Calculated properties

compound & space group & case & experiment & theory & remark & result \\
\hline
Cu1 Ni1 Te1 & P4/nmm & - & - & PBEsol & - & wavenumber of the lowest-lying optical phonon at the Brillouin zone centre (negative if imaginary) 66.19 cm^-1 \\
CsNiBr3 & P63/mmc & (11-20) surface, 11.1 Å film & - & r²SCAN & - & largest local spin magnetic moment μ$_{spin}$ 1.553 μ_B \\
C1 I2 Y2 & P$\bar{3}$m1 & ultrathin sheet, 3 layers & - & HSE06+D3 & - & cleaving energy 0.2 J/m^2 \\
C3 Ge1 Si2 & Cm & antimony substituting for silicon (3-fold site), 1 in 12 & - & LDA & doubtful: it includes the strain energy of another functional's geometry & substitution energy E$_{sub}$ 3.3 eV \\
Cl3 Li1 Zn1 & Cmc2$_1$ & copper substituting for zinc, 1 in 6 & - & r2SCAN+D4 & - & net μ$_{spin}$ per cell 1 μ_B; largest local spin magnetic moment μ$_{spin}$ 0.598 μ_B \\
B2 cobalt monosilicide & - & - & - & v2-sregTM & - & DOS within ~0.4 eV of E$_F$ 0.573 states/eV per atom; spin polarization near the Fermi level -59.71 %; largest local spin magnetic moment μ$_{spin}$ 0.801 μ_B \\
La1 O6 Sr2 Ta1 & P2$_1$/c & barium substituting for lanthanum, 1 in 4 & - & PBEsol & - & substitution energy E$_{sub}$ 4.3 eV \\
BaZn & Pm-3m & - & a = 4.09 Å (CsCl type) & r²SCAN & - & cell parameter a 4.076 Å; ρ$_{calc}$ 4.972 g/cm³; average nearest-neighbour interatomic distance 3.530 Å; minimum interatomic distance 3.530 Å \\